formula; space group; case; theory; remark; lowest principal value of the elastic dipole difference, saddle point minus orientation-averaged ground state (positive = expansive) [eV]; middle eigenvalue of ΔP = P_saddle − ⟨P_ground state⟩, with ⟨ ⟩ the average over orientations (positive for lattice expansion) [eV]; largest principal value of the saddle-point elastic dipole tensor relative to the orientationally averaged ground-state dipole tensor (positive for lattice expansion) [eV]
HfO2; Pca21; Ti migration by the interstitial mechanism, path: the lowest for long-range travel along one line, charge +2; hybrid DFT (HSE06); "depends on the cell's size; a change of spin could lower the barrier; the supercell may bias an open shell's anisotropy; not checked against measurements"; -18.1; -3.8; 14.6